DFT results

With PBEsol+U, we obtain for EuMg$_6$In$_2$ (No. 123) a volume of 25 Å³/atom.

Calculations on LiVS$_3$ (No. 8) with r²SCAN+D3(BJ)-ATM yield a static dielectric constant κ of 9.

With MACE-MPA-0 (machine-learned potential), we obtain for Ba4LaNd3N4 (I4mm) (remark: doubtful: the cell and its end members may not have kept one structure) a ΔE$_{mix}$ vs. P4/nmm BaLaN and P4/nmm BaNdN of 2.901 meV per atom.

With PET-OMat-S (machine-learned potential), we obtain for Mo$_2$Cu$_3$Ni (No. 187) (remark: without LO-TO splitting) a highest phonon wavenumber at q = 0 (without LO–TO splitting) of 263 cm^-1.